Within DFT-r2SCAN, the hcp-Ru Σ7 (0001) twist GB with Mn at the boundary (substituted for Ru, areal solute concentration 2.26 atoms/nm²) is found to have a smallest distance between an manganese atom and any ruthenium atom of 2.56 angstrom, a Bader charge of the Mn solute of 0.72 e, a Δδ$_{n}$ (normal expansion, relative to clean GB) of 0.00 angstrom and a local magnetic moment on the Mn solute of 3.44 μB. the gas-phase dissociative electron attachment e⁻ + Rh(iPr-amd)(C2H4) → Rh(iPr-amd)⁻ + C2H4 (iPr-amd: N,N'-diisopropylacetamidinato) was studied in B2GP-PLYP-D3(BJ)//ωB97X-D3(BJ) (remark: not checked against measurements; a ground state's spin is unsure), where its thermochemical threshold E$_{th}$(0 K) equals 1.79 eV. Within HSE06 on r2SCAN geometries, an O atom (bonded to 3 In and 1 Zn; 3.28 Å from the defect) at interstitial H (charge +1; as a hydroxyl; nearest metals Zn at 2.3 Å, Zn at 2.3 Å, In at 2.5 Å, In at 2.6 Å and In at 2.7 Å) in amorphous indium zinc oxide with an atomic In:Zn ratio of 5:1 (remark: such values missed their lab check; a learned potential made the glass) is found to have a ¹⁷O QCC (C_Q) of -3.01 MHz. Lithium at an interstitial site paired with zinc substituting for gallium in beta-gallium sesquioxide [C2/m] (charge +2, spin 1, on the Ga site with 4 O at a mean 1.84 Å, about Cs symmetry, nucleus: Li with 4 O at 1.87 to 1.97 Å, 1 Zn at 2.50 Å and 1 Ga at 2.51 Å, part of the defect, 1.89 Å from the atom with the most spin) was studied in PBEsol on HSE06 geometries, where its isotropic HFCC of ⁷Li equals -1.27 MHz, its anisotropic ⁷Li hyperfine constant b (A∥ = a + 2b) equals 1.68 MHz, its C$_{Q}$(⁷Li) equals 0.14 MHz and its Voronoi spin population of the atom equals 0.004 electrons. Oxygen substituting for arsenic paired with boron substituting for gallium in gallium monoarsenide (charge 0, spin 1/2, about C3v symmetry, nucleus: As with 4 Ga at 2.45 to 2.46 Å, 5.85 Å from the atom with the most spin, mean of 3 alike) was studied in PBEsol on HSE06 geometries (remark: this charge is never the stable one; the isotropic part lacks core polarization; in a test radical the isotropic part was over 25% off the all-electron value), where its ⁷⁵As isotropic hyperfine coupling constant a$_{iso}$ equals 81.8 MHz and its ⁷⁵As anisotropic hyperfine constant b (A∥ = a + 2b) equals 5.91 MHz. Zinc substituting for gallium paired with iron substituting for gallium in gallium mononitride (charge 0, spin 2, about C1 symmetry, nucleus: Ga with 4 N at 1.94 to 1.96 Å, 3.2 Å from the atom with the most spin) was studied in PBEsol on HSE06 geometries (remark: the isotropic part lacks core polarization), where its isotropic hf interaction constant a of ⁶⁹Ga equals 22.2 MHz and its anisotropic part (A∥ − a$_{iso}$)/2 of the ⁶⁹Ga hyperfine interaction equals 2.31 MHz. Within HISS, a single F-for-O substitution in an amorphous oxide with cation composition In:Ga:Zn = 1:4:1 (remark: a learned potential made the glass; not checked against measurements; a lower hop is often missed; one hop doesn't show how mobile it is) is found to have a σ over sites of the minimum single-hop migration barrier, F at q = +1 of 0.66 eV. Within RPBE on r2SCAN geometries, calcium diffusion via vacancies in platinum dialuminide [Fm-3m] (Al sublattice, paired with V_Al, rich limits at the elemental references or the onset of spontaneous vacancy formation, other compounds not considered) (remark: the same calculation in r2SCAN missed its lab check; diffusion in real samples may be far faster) is found to have an activation energy for diffusion including vacancy formation in the platinum-rich limit of 1.08 eV and an activation energy for diffusion including vacancy formation in the aluminum-rich limit of 2.40 eV. the CH$_{3}$I–ScSi(010) adsorption system (scandium/silicon surface termination, Miller indices in the c < a < b setting) was studied in rev-vdW-DF2 (remark: this method missed its lab check on binding energies), where its adsorption Gibbs free energy ΔG$_{ads}$(T, p) at T = 200 °C and p = 10 Pa, harmonic approximation equals 0.17 eV, its adsorption Gibbs free energy ΔG$_{ads}$(T, p) at T = 300 °C and p = 10 Pa, harmonic approximation equals 0.38 eV and its adsorption Gibbs free energy ΔG$_{ads}$(T, p) at T = 400 °C and p = 10 Pa, harmonic approximation equals 0.60 eV. 1 Li_Mg + 1 F_O in 16-formula-unit rock-salt MgO (most stable ordering identified (I4mm), optimized at zero stress) was studied in DFT (LDA) (remark: not checked against measurements), where its theoretical energy gap equals 4.90 eV. An aluminum vacancy paired with carbon substituting for aluminum in sapphire (aluminum(III) oxide) (charge +1, spin 3/2, about C1 symmetry, nucleus: O with 3 Al at 1.87 to 1.94 Å, 9.38 Å from the atom with the most spin, mean of 2 alike) was studied in DFT-HSE06 (remark: a state with opposed spins is lower; the ground state is unsure), where its l = 1 component of the spin population in the atom's PAW sphere equals 0.637 electrons. Within r2SCAN molecular dynamics, the recoil ejection of F from the surface of initially bare Ge(100), with buckled dimers (p(2×2)), then modified (added HF: 1.6 per nm²) (kick along the outward normal to the F atom, which has 1 F-Ge bond to the surface and is outermost, 1.28 nm² cell at 0 K) (remark: not checked against measurements) is found to have an outward E$_{kin}$ of F after escape (estimate for 5.227 eV recoil) of 0.13 eV and an outward E$_{kin}$ of F after escape (estimate for 7.097 eV recoil) of 2.10 eV. Within HSE06 ΔSCF on r2SCAN+rVV10 geometries, a Si atom (in C3H9Si; bonded to 3 C, and to O of the surface) of reacted SiMe3Cl (split into C3H9Si (on O) and Cl (on Y)) on hydroxylated bixbyite Y2O3(111), with 3.1 bridging OH per nm² (coverage 0.52 per nm²) (remark: its lab check passed, but had no case like this; other products may be lower) is found to have an E$_{B}$(Si 2p3/2) (adsorbate-free surface E$_{vac}$ = 0, calibrated to one experimental line) of 104.66 eV. A substitutional tin atom paired with a substitutional oxygen atom in diamond (carbon) (charge +1, spin 1/2, about Cs symmetry, nucleus: C with 3 C at 1.49 to 1.51 Å, with the most spin) was studied in r2SCAN on HSE06 geometries, where its Voronoi spin population of the atom equals 0.630 electrons. Within LAK on r2SCAN geometries, Be-substituted InAlP$_{2}$ (P-4m2, 6.25% of Al atoms replaced, dopant density 6.8×10²⁰ cm⁻³) (ordered alloy supercell, periodic charge-neutral doping, pristine r2SCAN lattice constants, SOC not included) (remark: not checked against measurements) is found to have a hole–dopant scattering potential (rms matrix element × cell volume) for states 0.55 Å⁻¹ apart and 0.19 eV from the band edge of 24 eV Å³. Within DFT-r2SCAN, an O atom (bonded to 2 In and 2 Zn; 3.61 Å from the defect) at interstitial H (charge -1; as a hydroxyl; nearest metals Zn at 2.2 Å, In at 2.5 Å, Zn at 2.5 Å, Zn at 2.6 Å and Zn at 2.7 Å) in amorphous indium zinc oxide with an atomic In:Zn ratio of 1:2 (remark: such values missed their lab check; a learned potential made the glass; it may ionize in a larger cell; metals trap two of the electrons, and in HSE06 such forms are almost never as stable as charge +1; includes a lasting rearrangement of the glass; the sign means little, as η is near 1) is found to have a ¹⁷O QCC (C_Q) of -1.71 MHz and an electric field gradient asymmetry parameter of 0.95. an N vacancy near the interface of Si3N4 on the polar faces of GaN (6.0 Å into the GaN from interface 2, the N face, (000-1), of GaN against Si3N4) was studied in HISS (remark: one site in one model; a metastable level in HSE06; the same calculation in HSE06 missed its lab check), where its trap energy E$_{T}$ − E$_{V}$ for the +3/+2 transition, with respect to the GaN valence band equals 0.73 eV and its trap energy E$_{T}$ − E$_{V}$ for the +2/+1 transition, with respect to the GaN valence band equals 0.70 eV. Within PBEsol ΔSCF on r2SCAN+rVV10 geometries, a surface Hf atom (bonded to 6 O, and to N of the adsorbate; 1.9 Å below the adsorbate-free surface's top heavy atom) beside intact adsorbed Hf(NEtMe)4 on hydroxyl-terminated monoclinic HfO$_{2}$ (-111) (terminal OH: 2.3 nm⁻², bridging OH: 2.3 nm⁻², H$_{2}$O: 2.3 nm⁻²) (at a coverage of 0.76/nm²) (remark: its lab check passed, but had no case like this; its calibration, in a metal, may not carry over; at best metastable, as a reacted form is lower; a bond of the surface opens; less sure for a transition metal in a compound) is found to have an E$_{B}$(Hf 4f7/2) (adsorbate-free surface E$_{vac}$ = 0, calibrated to one experimental line) of 20.58 eV. Within ωB97X-D3(BJ), an intermediate of the gas-phase ligand exchange MoH2(EtCp)2 + AlH3 → MoH3(EtCp) + AlH2(EtCp) (singlet state, old and new bonds both present) is found to have a Mo–C distance (bond broken in the reaction) of 2.24 angstrom, a Mo-C Mayer bond order (bond broken by the reaction) of 2.46, an Al–H distance (bond broken in the reaction) of 1.76 angstrom, an Al-H Mayer bond order (bond broken by the reaction) of 0.33, a Mo–H separation for the bond created by the reaction of 1.73 angstrom and a MBO(Mo–H) for the bond formed during the reaction of 0.62. Within LAK on r2SCAN geometries, a Ga atom (bonded to 4 O; 3.69 Å from the defect) at interstitial H (charge +1; as a hydroxyl; nearest metals Ga at 2.4 Å, Zn at 2.5 Å, Zn at 2.5 Å, Ga at 2.6 Å and Ga at 2.8 Å) in amorphous gallium zinc oxide with an atomic Ga:Zn ratio of 5:1 (remark: such values missed their lab check; a learned potential made the glass; the sign means little, as η is near 1) is found to have a ⁷¹Ga NMR quadrupolar coupling parameter C_Q of 12.7 MHz. A surface W atom (bonded to 10 W, and to C of the adsorbate; 0.1 Å below the adsorbate-free surface's top heavy atom; one of 2 alike) beside intact adsorbed RuCpEt(CO)2 on pristine W(110) (at a coverage of 0.88/nm²) was studied in PBEsol ΔSCF on r2SCAN+rVV10 geometries (remark: its lab check passed, but had no case like this), where its E$_{B}$(W 4f7/2) (E$_{F}$ = 0, calibrated to one experimental line) equals 31.00 eV and its tungsten 4f7/2 core-electron binding energy shift (ΔCEBE) from the same level in the substrate equals -0.40 eV. adsorbed W(CO)$_{6}$ on an unsupported WSe$_{2}$ monolayer (molecularly adsorbed at 0.66 per nm²) was studied in rev-vdW-DF2//r2SCAN+rVV10 (remark: not checked against measurements), where its adsorption energy (negative if bound) equals -0.32 eV. Yttrium substituting for tin paired with yttrium substituting for tin in α-tin(II) oxide (charge 0, atom: Y with 5 O at 2.17 to 2.28 Å, part of the defect) was studied in PBEsol ΔSCF on r2SCAN geometries (remark: such values missed their lab check, which had only other elements; less sure, as charge may have moved towards the hole), where its Y 3d XPS chemical shift vs. Y on the Sn site (q = +1) equals -0.54 eV. loss of one H atom from adsorbed CH$_{3}$CCH to the surface, forming CH$_{3}$CC* and H*, on Al-terminated NiAl(100) was studied in r2SCAN+rVV10//rev-vdW-DF2 (remark: not checked against measurements), where its reaction energy at infinite separation of the adsorbed species equals 0.35 eV.